{"compound": "K₂OsBr₆", "space_group": "Fm3̄m", "system": "neutral potassium vacancy (VK), 36-atom cell", "method": "r²SCAN+rVV10", "D(E) averaged from about 0.4 eV below to about 0.4 eV above EF [states/eV per atom]": 0.319, "spin polarization near the Fermi level [%]": -97.22, "total spin moment ms of the cell [Bohr magnetons]": 9, "highest spin moment of any atom [Bohr magnetons]": 1.657}
{"compound": "Si₃Ge₂Sn", "space_group": "Imm2", "method": "PET-OMAD-S (machine-learned potential)", "mean atomic volume [Å3/atom]": 23.0}
{"compound": "PbSi3Ge4", "space_group": "Amm2", "method": "LDA", "calculated electronic gap between occupied and empty levels [eV]": 0.000}
{"compound": "WSeTe", "space_group": "R3m", "method": "PBE+D3(BJ)", "E_f [eV atom⁻¹]": -0.29}